{"formula": "GaRh2Mo", "sg": "I4/mmm, #139", "xc": "MACE-MPA-0 (machine-learned potential)", "remark": "without LO-TO splitting", "highest optical phonon frequency at Γ [1/cm]": 205}
{"formula": "In8CuBiNi2", "sg": "P422, #89", "xc": "PET-OMat-S (machine-learned potential)", "remark": "without LO-TO splitting", "highest optical phonon frequency at Γ [1/cm]": 172}
{"formula": "ZrTlAl2", "sg": "P4/mmm", "xc": "MACE-MPA-0 (machine-learned potential)", "remark": "without LO-TO splitting", "highest optical phonon frequency at Γ [1/cm]": 268}
{"formula": "Nb4Hf", "sg": "C2/m, #12", "xc": "PET-OMAD-S (machine-learned potential)", "remark": "without LO-TO splitting", "highest optical phonon frequency at Γ [1/cm]": 166}